Computed values

- W2Mo (space group Fmmm), (010) surface, 6.7 Å film: PBEsol electron work function 4.90 eV
- TaWO4(010) slab (space group Cmmm), 14.1 Å thin film: PBEsol electron work function 4.93 eV
- HfSnS2Se2 (space group Pm), 2D sheet, 1 ML: RPBE (remark: doubtful) electron work function 5.72 eV
- MoWSi4 (space group Cmmm), (100) surface, 9.0 Å film: LDA electron work function 4.40 eV